{"formula": "SiH₃Cl* → SiH₂Cl* + H* on Ni/Si-terminated NiSi(111) with 1.9 acac per nm²", "case": "1.54 nm² cell, acac: acetylacetonate", "xc": "rev-vdW-DF2", "remark": "getting through the layer probably has a higher barrier", "TS Si···H distance (bond cleavage) [angstrom]": 2.09, "imaginary frequency of the transition state (magnitude, rigid slab) [cm-1]": 272, "net Bader charge of the adsorbate at the transition state [e]": -0.17, "ZPE correction to E_a,fwd [eV]": -0.07}